Computed values

We ran r²SCAN, with independent particles on zeta-Mn2N [Pbcn, no. 60] and found that its thin-film extinction coefficient (k) at λ = 365 nm is 2.24 and its film n at 365 nm is 2.35.

We ran Boltzmann equation in r²SCAN on Mg2ZnSeS2 [Cmc2_1, no. 36] and found that its r2SCAN BTE coherent share of κ_lat at 300 K is 1.31 %, its anisotropy factor κ_lat(max)/κ_lat(min) at T = 300 K from the BTE with the r2SCAN meta-GGA is 1.24, its lowest principal lattice thermal conductivity at 300 K from the phonon Boltzmann equation with r2SCAN force constants is 10.46 W/(m·K), its average phonon broadening relative to mode frequency at 300 K from the BTE with the r2SCAN functional is 0.98 % and its r2SCAN direction-averaged lattice thermal conductivity κL at 300 K is 11.5 W/(m·K).

We ran r²SCAN+rVV10 on mercury beryllium telluride (HgBeTe2) [I-42d, no. 122] and found that its aa component of the lattice thermal conductivity tensor at 300 K (BTE with r2SCAN force constants) is 1.75 W/(m·K), its b-axis lattice thermal conductivity at 300 K from the Boltzmann transport equation with r2SCAN is 1.75 W/(m·K), its lattice thermal conductivity along the c axis at 300 K (BTE, r2SCAN) is 1.57 W/(m·K), its MFP below which phonons contribute 50% of κ_lat at 300 K (r²SCAN, BTE) is 114.1 nm, its direction-averaged phonon thermal conductivity of the isotopically pure crystal at 300 K from the Boltzmann transport equation with r2SCAN is 1.70 W/(m·K) and its four-phonon scattering fraction for heat-carrying modes at 300 K from the Boltzmann transport equation with r2SCAN is 24.2 %.

We ran HSE06 on niobium nitride (Nb3N2) [Immm, no. 71] and found that its net spin moment is 0.0 μB/atom.

When AgAl3As2Te2 [P-4m2, no. 115] is calculated with DD-RSH-CAM with spin-orbit coupling, the calculated lowest direct band-to-band transition energy minus band gap in DD-RSH-CAM is 0.02 eV.

We ran r²SCAN+DMFT at 600 K with J = 0.55 eV and a fixed double counting, paramagnetic, with an assumed rate for phonons on manganese tin hydride (Mn3SnH) [Pm-3m, no. 221] (j: 0.55, double counting: fixed, bands: r2scan, kelvin: 600) and found that its paramagnetic-state electrical resistivity at 600 K from dynamical mean-field theory is 203 μΩ-cm and its Seebeck coefficient S of the paramagnetic phase at T = 600 K from DMFT is -2 uV/K.

We ran r²SCAN+rVV10 on the Hf-Zn compound Hf2Zn [I4/mmm, no. 139] and found that its net spin moment is 0.0 μB/atom.

We ran r²SCAN+rVV10 on RhAsS [P2_13, no. 198] and found that its shear modulus is 104 GPa and its Young's modulus E is 258 GPa.

We ran r²SCAN+rVV10 on SiTe2 (101) [I-42d, no. 122] and found that its surface formation energy is 0.5 J/m².

When the Fe-Al compound Fe3Al2 [Fdd2, no. 43] is calculated with r2SCAN, the net spin moment is 1.5 μB/atom.

We ran r2SCAN on manganese tin oxide (MnSn2O6) [P4_2/mnm, no. 136] and found that its formation energy per atom is -1.9 eV per atom.

We ran r2SCAN on the Fe-Ni-Al compound FeNiAl5 [Amm2, no. 38] and found that its calculated energy band gap is 0.0 eV.

We ran r²SCAN+U on SrCo2(PO4)2 [P-3, no. 147] and found that its maximum magnetic moment on an individual atom is 2.50 μB, its saturation magnetic polarisation Js is 0.00 T and its magnetic energy difference ΔE = E_other − EFM (lowest-energy other order) is -2 meV per magnetic atom.

We ran r2SCAN on scandium aluminum nitride (Sc2AlN) [C2/c, no. 15] and found that its calculated density is 3.37 g/cc, its energy relative to competing phases is 117 meV/atom, its atomisation energy per atom is 5.35 eV per atom and its density of states at the Fermi level is 0.33 per eV per atom.

We ran HSE06 on La3AsO7 [Cmcm, no. 63] and found that its net spin moment is 0.0 μB/atom.

When a (110)-oriented surface of hafnium tantalum nitride (HfTa3N4) [Pm-3m, no. 221] is calculated with r2SCAN (remark: perhaps lowered by a distortion), the surface formation energy is 1.8 J/m².